Computed values

Crystal	Symmetry	System	Functional	Nearest-neighbour Li–Se distance, charge state +1 [angstrom]
rhombohedral bismuth triselenide	#166	Li_i	HSE06	2.74